CrRh2Se4 [P-1], Va_Rh^×, supercell of 28 atoms; DFT-HSE06; DOS near EF (about ±0.4 eV) 0.131 states/eV per atom; spin polarization near the Fermi level 3.95 %; cell spin magnetic moment 0.942 μ_B; max. atomic spin moment ms 3.380 μ_B